Computed values

Compound  Case  Method  Remark  Thermochemical threshold at 0 K [eV]
dissociative electron capture by gaseous SbFCl2 to give SbCl2 + F⁻  -  CCSD(T)//ωB97X-D3(BJ)  not checked against measurements  1.35
the gas-phase dissociative electron attachment e⁻ + MgCl(NHtBu) → MgCl + NHtBu⁻  -  B2GP-PLYP-D3(BJ)//ωB97X-D3(BJ)  not checked against measurements  2.55
the gas-phase dissociative ionization e⁻ + NHF → NF⁺ + H + 2 e⁻  -  CCSD(T)//ωB97X-D3(BJ)  not checked against measurements  15.35
gas-phase dissociative electron attachment e⁻ + Ru(cod) → Ru⁻ + cod  cod: 1,5-cyclooctadiene  PBE0-D3(BJ)//ωB97X-D3(BJ)  not checked against measurements; an atom's spin-orbit lowering may be too small  2.23